Computed values

LDA run on bilayer of BiTeCl (Te-Bi-Cl from the bottom) on BiTeCl (Cl-Bi-Te from the bottom) in AcB BcA stacking, stacking written from the bottom layer up, anion sites capitalized (remark: not checked against measurements) finished: energy relative to AcB CaB stacking = 114.46 meV per unit cell, interlayer separation measured between the facing planes of atoms = 3.898 Å